Q: What does HSE06@PBE give for CaC2 (calcium dicarbide) [I4/mmm, no. 139] (biaxially strained by +0.8% in the (100) plane)?
A: The calculated band gap is 2.43 eV.